Computed values

When orthorhombic Sr2WO5 (Pna21, No. 33) is calculated with r2SCAN+U, the atomic volume is 13.8 A^3/atom. When Au3Cr7O12 (P63/mcm) is calculated with r2SCAN+U, the formation energy ΔEcp relative to the most competing phases is 56 meV atom⁻¹. We ran DD-r2SCANH with spin-orbit coupling on monoclinic Zr(TeO3)2 (P21/c, No. 14) and found that its calculated electronic band gap is 5.94 eV. When cubic K2BiIrO6 (Fm-3m, No. 225) is calculated with r²SCAN, the incompressibility is 100 GPa.